Cu2MgSiTeSe3 [Cm, no. 8], (111)-oriented surface
functional: r2SCAN meta-GGA
surface formation energy: 0.43 J/m²

CaNi2Si2 [I4/mmm, no. 139], (001)-oriented surface, slab: large
functional: RPBE
DFT (RPBE) adsorption energy for C*: 2.58 eV